hexagonal CaLiP (P63/mmc) | SCAN+rVV10 | direction-averaged hole mass mh (harmonic mean): 0.296 m₀
tetragonal Be2Cd3SSe4 (I-4m2), under biaxial strain of +1.5% in the (001) plane | mBJ | direction-averaged hole mass mh (harmonic mean): 0.516 m₀
orthorhombic CaZnO2 (Pmmn) | MS0 | direction-averaged hole mass mh (harmonic mean): 0.888 m₀
trigonal ordered Mg0.25Cd0.75Se0.25Te0.75 (P3m1) | MN15-L | direction-averaged hole mass mh (harmonic mean): 0.311 m₀ | optical transition energy (median): 4.774 eV
orthorhombic AlBN2 (Pmm2) | r2SCAN+rVV10 | direction-averaged hole mass mh (harmonic mean): 1.653 m₀
monoclinic C18H8N4O2 (C2/m) | r2SCAN+D3(BJ) (remark: doubtful) | direction-averaged hole mass mh (harmonic mean): 1.924 m₀
orthorhombic ordered In0.5Ga0.5S0.5Se0.5 (Pmn21), under biaxial strain of +1% in the (001) plane | GLLB-SC | direction-averaged hole mass mh (harmonic mean): 0.832 m₀
cubic C4H6AuF6N2P (Pa-3), -1% [110] uniaxial strain | r2SCAN+D3(BJ) (remark: doubtful) | direction-averaged hole mass mh (harmonic mean): 4.466 m₀